When Lu-doped tetragonal (P42/nmc) ZrO2 with Lu on 6.25% of cation sites and compensating vacancies on 1.56% of O sites (unstressed, disorder represented by a single Zr30Lu2O63 quasirandom cell) is calculated with HSE06 on r2SCAN+rVV10 geometries (remark: not checked against measurements), the calculated VBM–CBM gap (counting any defect levels) is 5.58 eV.

When a 4-layer stack of InSe in AbbA BaaB AccA CaaC stacking (stacking sequence read from the bottom up, capital letters denote anions) is calculated with rev-vdW-DF2 (remark: not checked against measurements), the calculated VBM–CBM gap is 0.62 eV.

We ran rev-vdW-DF2 on a 4-layer stack of BN in Ab Bc Ab Bc stacking (sites lettered from the bottom, anions in capitals) (remark: not checked against measurements) and found that its calculated VBM–CBM gap is 4.31 eV.

When Lu-doped layered hexagonal GaN (16.7% of cation sites, layers held flat) (epitaxially strained to the (0001) plane of the wurtzite phase at +2% biaxial strain, single Ga40Lu8N48 SQS) is calculated with HSE06 on r2SCAN+rVV10 geometries (remark: this method missed its lab check), the calculated VBM–CBM gap (counting any defect levels) is 2.62 eV.

When La-Ta co-doped m-Hf0.5Zr0.5O2 (P21/c), 6.25 cat% La and 6.25 cat% Ta (in-plane cell vectors of the polar phase's (001) plane scaled by 0% biaxial strain, own orientation of lowest energy, one special quasi-random Hf14Zr14La2Ta2O64 cell) is calculated with HSE06 on r2SCAN+rVV10 geometries (remark: not checked against measurements), the calculated VBM–CBM gap (counting any defect levels) is 5.15 eV.

When polar orthorhombic (Pca21) ZrO2 with Sc on 6.25% of the cation sites and compensating vacancies on 1.56% of the O sites (in-plane cell vectors of the polar phase's (111) plane scaled by 0% biaxial strain, own orientation of lowest energy, one special quasi-random Zr30Sc2O63 cell) is calculated with r²SCAN (remark: not checked against measurements), the calculated VBM–CBM gap (counting any defect levels) is 3.87 eV.

We ran PBEsol on tetragonal (P42/nmc) ZrO2 with Y on 12.5% of the cation sites and compensating vacancies on 3.12% of the O sites, with the dopants filling adjacent cation planes in turn, normal to the polar phase's c axis (stress-free, Zr28Y4O62 cell) (remark: not checked against measurements; the tetragonal cell is distorted, and is tetragonal only on average; the atoms moved further after the cell was relaxed, which leaves some stress) and found that its calculated VBM–CBM gap (counting any defect levels) is 3.92 eV.

We ran HSE06 on r2SCAN+rVV10 geometries on O-doped wurtzite Ga0.75Sc0.25N with O on 12.5% of anion sites and charge-compensating vacancies on 4.17% of cation sites (stress-free, one Ga34Sc12N42O6 SQS, homogeneous ferroelectric reversal along the path through the layered-hexagonal nonpolar reference) and found that its calculated VBM–CBM gap (at the transition state) is 2.91 eV.

We ran LDA on HfO2 in the monoclinic P21/c phase, La substituting on 12.5% of cation sites and F on 6.25% of anion sites (unstressed, disorder represented by a single Hf28La4O60F4 quasirandom cell) (remark: not checked against measurements) and found that its calculated VBM–CBM gap (counting any defect levels) is 4.17 eV.

We ran HSE06 on r2SCAN+rVV10 geometries on polar orthorhombic (Pca21) Hf0.5Zr0.5O2 with Mg on 3.12% of the cation sites and compensating vacancies on 1.56% of the O sites ((111) film at +3% biaxial strain, one quasi-random Zr16Hf15MgO63 cell, uniform polarization reversal with the polar and spacer layers swapping roles) (remark: another path to the same state is lower) and found that its calculated VBM–CBM gap (at the transition state) is 5.46 eV.

We ran HSE06 on r2SCAN+rVV10 geometries on polar orthorhombic (Pca21) ZrO2 with Ba on 3.12% of the cation sites and compensating vacancies on 1.56% of the O sites ((111) thin film under +3% biaxial strain, one quasirandom Zr31BaO63 supercell) (remark: not checked against measurements) and found that its calculated VBM–CBM gap (counting any defect levels) is 5.29 eV.

We ran PBEsol on the Ruddlesden-Popper phase Sr3Ti2O7 ((001) epilayer with -0.5% biaxial strain, sp. gr. I4/mmm) (remark: not checked against measurements) and found that its calculated VBM–CBM gap is 1.95 eV.

When layered hexagonal (held flat) AlN with B on 6.25% of the cation sites (stress-free, one quasi-random Al45B3N48 cell) is calculated with r2SCAN+rVV10 (remark: the same calculation in HSE06 missed its lab check), the calculated VBM–CBM gap (counting any defect levels) is 3.69 eV.

We ran HSE06 on r2SCAN+rVV10 geometries on polar orthorhombic (Pca21) HfO2 with Gd on 6.25% of the cation sites and compensating vacancies on 1.56% of the O sites (σ = 0, one Hf30Gd2O63 SQS supercell, coherent polarization reversal with polar/spacer layer exchange) (remark: another path to the same state is lower; 4f levels left out) and found that its calculated VBM–CBM gap (at the transition state) is 5.09 eV.

When rutile TiO2 (P42nm structure, (100) layer retaining 50% of its full misfit strain on IrO2) is calculated with LDA (remark: not checked against measurements; functionals give different space groups), the calculated VBM–CBM gap is 1.91 eV.

When the 4H phase of NdScO3 (P31c, cell relaxed at zero pressure) is calculated with HSE06 on r2SCAN+rVV10 geometries (remark: not checked against measurements; the 4H hexagonal cell's phonons weren't tested; 4f levels left out), the calculated VBM–CBM gap is 5.54 eV.

We ran HSE06 on r2SCAN+rVV10 geometries on Gd-doped layered hexagonal Ga0.75Sc0.25N (8.33% of cation sites, layers held flat) (unstressed, disorder represented by a single Ga32Sc12Gd4N48 quasirandom cell) (remark: this method missed its lab check; 4f levels left out) and found that its calculated VBM–CBM gap (counting any defect levels) is 2.51 eV.

We ran r²SCAN on an α-In2Se3-type monolayer of Ga2S3 (at -2% biaxial strain, relaxed from a polar start, fourfold metal below and sixfold above) (remark: not checked against measurements) and found that its calculated VBM–CBM gap is 2.12 eV.

When a 5-layer stack of WSe2 in AbA BcB CbC BaB AbA stacking (stacking sequence read from the bottom up, capital letters denote anions) is calculated with rev-vdW-DF2 (remark: not checked against measurements), the calculated VBM–CBM gap is 1.03 eV.

We ran rev-vdW-DF2 on a 0°-aligned MoS2/MoS2 bilayer (bottom layer AbA, top layer BcB) (under a normal load of 8 GPa, stacking sequence read from the bottom, uppercase = anion) (remark: not checked against measurements) and found that its calculated VBM–CBM gap is 0.65 eV.

When wurtzite AlN doped with 33.3% Y on the cation sites ((0001) thin film under -2% biaxial strain, one quasirandom Al32Y16N48 supercell) is calculated with r²SCAN (remark: the same calculation in HSE06 missed its lab check), the calculated VBM–CBM gap (counting any defect levels) is 3.27 eV.

When a (101)-oriented TiO2/SiO2 superlattice in the rutile structure (m = 1 and n = 1 cation layers, stress σ = 0, P21) is calculated with DD-PBE0 on r2SCAN+rVV10 geometries (remark: not checked against measurements), the calculated VBM–CBM gap is 3.26 eV.

When layered hexagonal Ga0.75Sc0.25N kept flat, O substituting on 6.25% of the anion sites, with vacancies on 2.08% of the cation sites compensating (unstressed, disorder represented by a single Ga35Sc12N45O3 quasirandom cell) is calculated with LDA (remark: the same calculation in HSE06 missed its lab check), the calculated VBM–CBM gap (counting any defect levels) is 1.85 eV.

We ran DD-PBE0 on r2SCAN+rVV10 geometries on O7Sn2Sr3 [Cmc2_1] and found that its calculated VBM–CBM gap is 4.86 eV.

We ran r2SCAN+rVV10 on Y-Nb co-doped m-HfO2 (P21/c), 6.25 cat% Y and 6.25 cat% Nb (unstressed, disorder represented by a single Hf28Y2Nb2O64 quasirandom cell) (remark: not checked against measurements) and found that its calculated VBM–CBM gap (counting any defect levels) is 3.47 eV.

We ran HSE06 on r2SCAN+rVV10 geometries on polar orthorhombic (Pca21) ZrO2 (epitaxially strained to the (111) plane of the polar phase at -2% biaxial strain, in its own lowest-energy orientation) (remark: not checked against measurements) and found that its calculated VBM–CBM gap is 5.57 eV.

When a (110)-stacked superlattice of MgO and BeO, both in the sodium chloride structure (m = 4 and n = 2 cation layers, stress σ = 0, P21) is calculated with HSE06 on r2SCAN+rVV10 geometries (remark: not checked against measurements), the calculated VBM–CBM gap is 6.71 eV.

We ran HSE06 on Sc,H-codoped polar orthorhombic HfO2 (Pca2₁) with Sc on 3.12% of cation sites and H on 1.56% of anion sites (unstressed, disorder represented by a single Hf31ScO63H quasirandom cell) (remark: not checked against measurements) and found that its calculated VBM–CBM gap (counting any defect levels) is 5.98 eV.

We ran HSE06 on wurtzite-type ZnO with lithium substituted on 16.7% and indium on 16.7% of the cation sites (unstressed, disorder represented by a single Zn32Li8In8O48 quasirandom cell) (remark: this method missed its lab check) and found that its calculated VBM–CBM gap (counting any defect levels) is 1.88 eV.

When wurtzite-type GaN with calcium substituted on 16.7% and zirconium on 16.7% of the cation sites (unstressed, disorder represented by a single Ga32Ca8Zr8N48 quasirandom cell) is calculated with HSE06 on r2SCAN+rVV10 geometries (remark: this method missed its lab check), the calculated VBM–CBM gap (counting any defect levels) is 2.49 eV.

We ran LDA on tetragonal (P42/nmc) HfO2 with Be on 9.38% of the cation sites and compensating vacancies on 4.69% of the O sites (stress-free, one quasi-random Hf29Be3O61 cell) (remark: not checked against measurements; the tetragonal cell is distorted, and is tetragonal only on average) and found that its calculated VBM–CBM gap (counting any defect levels) is 4.22 eV.

When antipolar Pbca ZrO2 co-doped with 12.5% Gd and 6.25% Ti on the cation sublattice and charge-compensated by 3.12% vacancies on the O sublattice (unstressed, disorder represented by a single Zr26Gd4Ti2O62 quasirandom cell) is calculated with r²SCAN (remark: not checked against measurements; 4f levels left out), the calculated VBM–CBM gap (counting any defect levels) is 3.21 eV.